Computed values

aqueous cleavage of the In-O bond of In(OH)2(H2O)-OZn(OH)(H2O)2 (a cluster model of an oxide of In, Ga, Zn or Sn, such as IGZO or ITO) by oxalic acid, 3 additional explicit water molecules, 1 M etchant, pathway in which the metal first binds the incoming group; LC-ωPBE-D3(BJ)/SMD//B3LYP-D4 (remark: this method missed its lab check; includes the metal's uptake of water; the metal may hold too few waters; forms with a further bridge, which can be much lower, were left out); G<sub>rel</sub> of the product complex (25 °C, reference: infinitely separated reactants): -66.8 kJ mol⁻¹
breaking of the silicon-silicon bond in SiH(OH)<sub>2</sub>-SiH<sub>3</sub> (a molecular model of silicon) by the OH⁻ ion in water, 3 extra explicit H2O, [etchant] = 1 M, associative pathway; r2SCAN-D4/SMD//B3LYP-D4 (remark: this method missed its lab check); G<sub>rel</sub> of the product complex (25 °C, reference: infinitely separated reactants): -123.8 kJ mol⁻¹
neutral hydrolysis of the Si–O bond in SiF<sub>3</sub>-OPO(OH)<sub>2</sub> (a cluster model of phosphosilicate glass) in aqueous solution, extra explicit H2O: 3, medium: pure water, mechanism: associative; LC-ωPBE-D3(BJ)/SMD//B3LYP-D4 (remark: this method missed its lab check); G<sub>rel</sub> of the product complex (25 °C, reference: infinitely separated reactants): -34.8 kJ mol⁻¹
cleavage of the Ge–Si bond by aqueous F⁻ in the Ge(SiH<sub>3</sub>)(OH)<sub>2</sub>-SiH<sub>3</sub> cluster model of SiGe, 3 extra explicit H2O, [etchant] = 1 M, associative pathway; ωB97M-V/SMD//B3LYP-D4 (remark: this method missed its lab check); G<sub>rel</sub> of the product complex (25 °C, reference: infinitely separated reactants): 1.7 kJ mol⁻¹
cleavage of the Ge–O bond by aqueous HF<sub>2</sub>⁻ in the GeCl(OH)<sub>2</sub>-OGeH<sub>3</sub> cluster model of GeO<sub>2</sub>, 3 extra explicit H2O, [etchant] = 1 M, associative pathway; PBE0-D3(BJ)/SMD//B3LYP-D4 (remark: this method missed its lab check); G<sub>rel</sub> of the product complex (25 °C, reference: infinitely separated reactants): -2.2 kJ mol⁻¹
aqueous cleavage of the Hf-O bond of Hf(OH)3-OTi(OH)3 (a cluster model of doped or mixed HfO2) by HCl, 3 more waters included explicitly, 1 mol dm⁻³ etchant with its components already associated, metal first takes up the new ligand; LC-ωPBE-D3(BJ)/SMD//B3LYP-D4 (remark: this method missed its lab check; includes the metal's uptake of water; the metal may hold too few waters; forms with a further bridge, which can be much lower, were left out); G<sub>rel</sub> of the product complex (25 °C, reference: infinitely separated reactants): -44.7 kJ mol⁻¹
cleavage of the Ge–O bond by HCl in water for the Ge(OH)<sub>2</sub>F-OGe(OH)<sub>3</sub> cluster model of GeO<sub>2</sub>, associative route in 1 M pre-associated etchant with 3 extra explicit solvent waters; r2SCAN-D4/SMD//B3LYP-D4 (remark: this method missed its lab check); G<sub>rel</sub> of the product complex (25 °C, reference: infinitely separated reactants): 1.2 kJ mol⁻¹
acetic acid-induced Mo–O scission in MoO<sub>2</sub>(OH)-OMoO<sub>2</sub>OH (a cluster mimicking MoO<sub>3</sub>) in aqueous medium, 3 additional explicit water molecules, 1 M etchant, pathway in which the metal first binds the incoming group; r2SCAN-D4/SMD//B3LYP-D4 (remark: this method missed its lab check; includes the metal's uptake of water; the metal may hold too few waters; forms with a further bridge, which can be much lower, were left out); G<sub>rel</sub> of the product complex (25 °C, reference: infinitely separated reactants): 29.5 kJ mol⁻¹
wet-etch step in which HF<sub>2</sub>⁻(aq) cleaves the Zn-O bond of Zn(OH)(H<sub>2</sub>O)<sub>2</sub>-OSn(OH)<sub>3</sub> (a cluster standing in for IGZO, ITO or another oxide of In, Ga, Zn or Sn), 3 additional explicit water molecules, 1 M etchant, pathway in which the metal first binds the incoming group; PBE0-D3(BJ)/SMD//B3LYP-D4 (remark: this method missed its lab check; includes the metal's uptake of water; the metal may hold too few waters; forms with a further bridge, which can be much lower, were left out); G<sub>rel</sub> of the product complex (25 °C, reference: infinitely separated reactants): -83.7 kJ mol⁻¹
the aqueous oxidation of the Si-H bond of Si(GeH3)2(OH)-H (a cluster model of SiGe) by peracetic acid, 3 further explicit waters, etchant at 1 mol/L, multistep oxidation; LC-ωPBE-D3(BJ)/SMD//B3LYP-D4 (remark: this method missed its lab check); G<sub>rel</sub> of the product complex (25 °C, reference: infinitely separated reactants): -428.4 kJ mol⁻¹
HF-aided breaking of the Si-Si bond by H2O under aqueous conditions in silicon modeled as the cluster Si(SiH<sub>3</sub>)F<sub>2</sub>-SiH<sub>3</sub>, 3 extra explicit H2O, [etchant] = 1 M, associative pathway; ωB97M-V/C-PCM//B3LYP-D4 (remark: this method missed its lab check); G<sub>rel</sub> of the product complex (25 °C, reference: infinitely separated reactants): -93.5 kJ mol⁻¹
ethylenediamine-assisted hydrolysis of the Si–N bond in the silicon nitride cluster model Si(NH<sub>2</sub>)<sub>3</sub>-N(SiH<sub>3</sub>)<sub>2</sub> in aqueous solution, 3 extra explicit H2O, [etchant] = 1 M, associative pathway; ωB97M-V/SMD//B3LYP-D4 (remark: this method missed its lab check); G<sub>rel</sub> of the product complex (25 °C, reference: infinitely separated reactants): -3.7 kJ mol⁻¹
the aqueous cleavage of the Ti-O bond of Ti(OH)3-OTi(OH)3 (a cluster model of TiO2) by HF2⁻ with NH4⁺, 3 further explicit waters, etchant at 1 mol/L, its parts already together, a path on which the metal first binds the new group; ωB97M-V/SMD//B3LYP-D4 (remark: this method missed its lab check; includes the metal's uptake of water; the metal may hold too few waters; forms with a further bridge, which can be much lower, were left out); G<sub>rel</sub> of the product complex (25 °C, reference: infinitely separated reactants): -17.0 kJ mol⁻¹
acid hydrolysis of the B–O bond in the B<sub>2</sub>O<sub>3</sub> cluster model B(OH)<sub>2</sub>-OB(OH)<sub>2</sub> by aqueous H<sub>3</sub>O⁺, 3 extra explicit H2O, [etchant] = 1 M, associative pathway; PBE0-D3(BJ)/SMD//B3LYP-D4 (remark: this method missed its lab check; probably too high, as the hydronium must stay beside the bond); G<sub>rel</sub> of the product complex (25 °C, reference: infinitely separated reactants): 23.0 kJ mol⁻¹
hydrolysis of Si(NH<sub>2</sub>)<sub>3</sub>–NHSi(CH<sub>3</sub>)<sub>3</sub> (a cluster mimicking SiCN) at the Si–N bond promoted by H<sub>3</sub>PO<sub>4</sub>(aq), 3 extra explicit H2O, [etchant] = 1 M, associative pathway; r2SCAN-D4/SMD//B3LYP-D4 (remark: this method missed its lab check); G<sub>rel</sub> of the product complex (25 °C, reference: infinitely separated reactants): -134.2 kJ mol⁻¹
Si–O bond-breaking reaction of HF with the gallium silicate cluster Si(OH)<sub>3</sub>-OGa(OH)<sub>2</sub>(H<sub>2</sub>O) in water, 3 extra explicit H2O, [etchant] = 1 M, associative pathway; ωB97M-V/C-PCM//B3LYP-D4 (remark: this method missed its lab check; includes the metal's uptake of water; the metal may hold too few waters; forms with a further bridge, which can be much lower, were left out); G<sub>rel</sub> of the product complex (25 °C, reference: infinitely separated reactants): -10.5 kJ mol⁻¹
cleavage of the Si–Ge bond by aqueous OH⁻ in the SiF<sub>3</sub>-GeH<sub>3</sub> cluster model of SiGe, 3 extra explicit H2O, [etchant] = 1 M, associative pathway; PBE0-D3(BJ)/SMD//B3LYP-D4 (remark: this method missed its lab check); G<sub>rel</sub> of the product complex (25 °C, reference: infinitely separated reactants): -144.4 kJ mol⁻¹
splitting of the silicon–nitrogen bond of Si(NH<sub>2</sub>)<sub>2</sub>-NH in the Si(NH<sub>2</sub>)<sub>2</sub>NH(SiH<sub>2</sub>NH) ring, a molecular model of silicon nitride, on reaction with HF in water, 3 extra explicit H2O, [etchant] = 1 M, associative pathway; ωB97M-V/C-PCM//B3LYP-D4 (remark: this method missed its lab check); G<sub>rel</sub> of the product complex (25 °C, reference: infinitely separated reactants): -141.4 kJ mol⁻¹
the aqueous cleavage of the Si-O bond of Si(OSiH3)(OH)2-OSiH3 (a cluster model of SiO2) by HF with HCl, 3 further explicit waters, etchant at 1 mol/L, its parts already together, associative path; LC-ωPBE-D3(BJ)/SMD//B3LYP-D4 (remark: this method missed its lab check); G<sub>rel</sub> of the product complex (25 °C, reference: infinitely separated reactants): 15.3 kJ mol⁻¹
the aqueous cleavage of the Si-O bond of Si(OH)2F-OSiH3 (a cluster model of SiO2) by water (helped by NH4⁺), 3 further explicit waters, etchant at 1 mol/L, associative path; ωB97M-V/SMD//B3LYP-D4 (remark: this method missed its lab check); G<sub>rel</sub> of the product complex (25 °C, reference: infinitely separated reactants): 34.7 kJ mol⁻¹
aqueous-phase scission of the Si-O linkage by H<sub>2</sub>F<sub>3</sub>⁻ in the Si(CH<sub>3</sub>)(OH)<sub>2</sub>-OSiH<sub>3</sub> cluster representing an organosilicate low-κ dielectric, 3 extra explicit H2O, [etchant] = 1 M, associative pathway; LC-ωPBE-D3(BJ)/SMD//B3LYP-D4 (remark: this method missed its lab check); G<sub>rel</sub> of the product complex (25 °C, reference: infinitely separated reactants): 21.5 kJ mol⁻¹
aqueous cleavage of the Zn-O bond of Zn(OH)(H2O)2-OZn(OH)(H2O)2 (a cluster model of an oxide of In, Ga, Zn or Sn, such as IGZO or ITO) by oxalic acid, 3 additional explicit water molecules, 1 M etchant, pathway in which the metal first binds the incoming group; PBE0-D3(BJ)/SMD//B3LYP-D4 (remark: this method missed its lab check; includes the metal's uptake of water; the metal may hold too few waters; forms with a further bridge, which can be much lower, were left out); G<sub>rel</sub> of the product complex (25 °C, reference: infinitely separated reactants): -99.4 kJ mol⁻¹
HCl attack on a Ge(OH)<sub>3</sub>-OSiH<sub>3</sub> cluster representing oxidized SiGe with Ge–O bond rupture in aqueous medium, associative route in 1 M pre-associated etchant with 3 extra explicit solvent waters; ωB97M-V/C-PCM//B3LYP-D4 (remark: this method missed its lab check); G<sub>rel</sub> of the product complex (25 °C, reference: infinitely separated reactants): 12.6 kJ mol⁻¹
cleavage of the Si–N bond by aqueous F⁻ in the Si(NH<sub>2</sub>)<sub>3</sub>-N(CH<sub>3</sub>)SiH<sub>3</sub> cluster model of SiCN, 3 extra explicit H2O, [etchant] = 1 M, associative pathway; PBE0-D3(BJ)/SMD//B3LYP-D4 (remark: this method missed its lab check); G<sub>rel</sub> of the product complex (25 °C, reference: infinitely separated reactants): 9.9 kJ mol⁻¹